First-principles data

Calculations on the (Ga_Ti–Ga_Ti) defect complex in rutile (TiO₂) (charge -2) with DFT (r2SCAN) (remark: such values missed their lab check, which had only other elements) yield an initial-state Ti 2p binding-energy shift from the perfect crystal (mean over 2 atoms 3.1 Å from the defect's centre) of -0.20 eV and an initial-state Ti 2p binding-energy shift from the perfect crystal (mean over 2 atoms 4.4 Å from the defect's centre) of -0.03 eV.